DFT results

OH-terminated amorphous HfO2 (6.7 OH nm⁻²), reaction [C4H9S]* + Y(MeCp)3 → MeCp* + [C4H9S]Y(MeCp)2 (Y(MeCp)3 = tris(methylcyclopentadienyl)yttrium) at a full inhibitor layer of butanethiol (bound by BuSH + OH* → C4H9S* + H2O; 3.3 per nm²), simulation cell cross-section 1.19 nm²
functional: ωB97M-V//r²SCAN+rVV10
remark: not checked against measurements; in the adsorbed product the ligand only bridges to the surface; one patch of a glass that a learned potential made
reaction energy with the products still adsorbed, referenced to the separated reactants: -0.61 eV